compound & space group & system & method & result \\
\hline
RbKH$_{2}$I$_{4}$ & I222 & - & r²SCAN & lowest optical phonon at the zone centre (negative if imaginary) 25.65 cm⁻¹; mean electronic relative permittivity 3.244; long-wavelength refractive index (mean over directions) 1.801 \\
Cu$_{2}$RhSc & P4/mmm & - & PET-MAD-S 1.6 (machine-learned potential) & lowest optical phonon at the zone centre (negative if imaginary) 149.2 cm⁻¹ \\
CdCu$_{2}$GeS$_{2}$Se$_{2}$ & Fmm2 & -1.2% biaxial strain in the (001) plane & HSE & lowest optical phonon at the zone centre (negative if imaginary) 54.91 cm⁻¹ \\
InGa2BAs4 & Pm & - & MACE-MPA-0 (machine-learned potential) & lowest optical phonon at the zone centre (negative if imaginary) 52.44 cm⁻¹ \\
Ir$_{3}$Mg$_{2}$Sb & P-3m1 & - & PET-MAD-S 1.6 (machine-learned potential) & lowest optical phonon at the zone centre (negative if imaginary) 100.4 cm⁻¹ \\
AuClRb$_{2}$ & P4/mmm & - & r²SCAN & lowest optical phonon at the zone centre (negative if imaginary) 53.23 cm⁻¹ \\
GaScTe$_{3}$ & Cmc2$_{1}$ & - & PET-OMat-S+D3(BJ) (machine-learned potential) & lowest optical phonon at the zone centre (negative if imaginary) 36.52 cm⁻¹ \\
infinite-layer CuO$_{2}$Sr & P4/mmm & +2.25% uniaxial strain along [100], other dimensions held & PET-OMAD-S (machine-learned potential) & lowest optical phonon at the zone centre (negative if imaginary) 139.4 cm⁻¹ \\